Calculated properties

## Mo₃Cr₃Sn₂ in R32
PBEsol results
energy of formation: 0.15 eV per atom

## ordered GaTe₀.₅Se₀.₅ in P6̄m2
SevenNet-0+D3(BJ) (machine-learned potential) results
energy of formation: -0.43 eV per atom

## AlPO₄ in P2₁
PBEsol results
remark: doubtful: it includes the strain energy of another functional's geometry
energy of formation: -2.69 eV per atom
measured: AlPO4 (phase not stated): formation enthalpy = -2.9949 eV/atom (single crystal, 298 K)

## Co₃Ni₄Sn₄ in P3m1
revTPSS results
remark: doubtful: it includes the strain energy of another functional's geometry
energy of formation: -0.13 eV per atom